Q: What does DFT (PBEsol) give for Ni on Al's site in RhAl (Pm-3m) (remark: it's magnetic in only some functionals)?
A: The local magnetic moment of the Ni defect atom along the cell's is 0.00 μB.